DFT results

DFT (r2SCAN) predicts that the (100) BeZnSn₂As₄ surface (space group I4̄2m) (14.4 Å thin film) has a surface energy σ of 0.96 J m-2.
hybrid DFT (HSE06) gives Sc₅CuSe₂S₆ (space group R3m) a density of 3.448 g/cm3, a mean nearest-neighbour distance of 2.469 Å, an a of 7.582 Å, a c-axis lattice parameter of 18.53 Å, a mean bond length at the S site for 4-fold coordination of 2.547 Å and a mean bond length at the Se site for 4-fold coordination of 2.649 Å.
SevenNet-0 (machine-learned potential) predicts that a neutral interstitial Li atom in Pb₃Zr₂TiO₉ (space group P3m1) (30-atom supercell, elemental reference states) has an E_form of -0.59 eV.
hybrid DFT (HSE06) gives the (001) Ir₂Co surface (space group I4/mmm) (10.9 Å thin film) a total magnetic moment per atom of 1.09 μB/atom.
optB88-vdW gives the neutral Pd vacancy in BaPdSb₂ (space group P2₁/m) (cell size N_atoms = 32) a N(E) within ~0.4 eV of EF of 0.443 states/eV per atom.
r2SCAN+D3(BJ) predicts that a sheet of NbWTe4 (space group Cm) (2 layers) has a vacuum work function of 5.10 eV.
DFT (r2SCAN) gives a Br substitutional on O in RuO₂ (space group P4₂/mnm) (substituted fraction x = 1/16) an energy of substitution of 4.00 eV.
DFT (r2SCAN) predicts that a Lu substitutional on Sr in SrCu₂O₃ (space group Cmmm) (substituted fraction x = 1/6) has an a of 3.943 Å, a cell length b of 11.41 Å, a c-axis lattice parameter of 3.430 Å, an average distance from the dopant site to its 8 nearest neighbors of 2.402 Å and a per-atom volume change ΔV/V0 of -2.499 %.
hybrid DFT (HSE06) gives a W substitutional on Ru in orthorhombic RuB₂ (substituted fraction x = 1/8) a N(E) within ~0.4 eV of EF of 0.136 states/eV per atom.
hybrid DFT (HSE06) predicts that the neutral S vacancy in Cs₂CoS₂F (space group P3̄m1) (24-atom supercell, elemental reference states) (remark: doubtful: it includes the strain energy of another functional's geometry) has an E_form of 1.21 eV.
rev-vdW-DF2 predicts that a slab model of the (110) surface of Y₂PtIn (about 10 Å thick, orientation given in the ordered crystal's axes, with aluminum in place of the outermost indium) has a vacuum work function of 3.54 eV.
sX-LDA predicts that the (101̄0) Ca₃STe₂ surface (space group P6₃/mmc) (7.3 Å thin film) (remark: doubtful: the cells may differ in a second way, such as a distortion that only some of them made, so their differences needn't come from the stated change) has a calculated minimum direct band gap of 0.837 eV.
DFT (PBEsol) predicts that the neutral Al vacancy in Ti₂FeAl₃ (space group P6₃/mmc) (36-atom supercell, elemental reference states) has an E_form of 2.25 eV.
HLE16 gives an Au substitutional on Ge (6-fold site) in CaGe₂O₅ (space group Pbam) (substituted fraction x = 1/8) a calculated E_gap (HOMO-LUMO) of 0.634 eV.
SCAN+rVV10 gives Mo substituting for W (site 2 of 2) in WIrRh2 (space group Amm2) (1 in 8) a N(E) within ~0.4 eV of EF of 0.634 states/eV per atom.
DFT (PBEsol) gives the (100) SrIrNiSb₂ surface (space group P4/nmm) (11.4 Å thin film) a vacuum work function of 4.00 eV.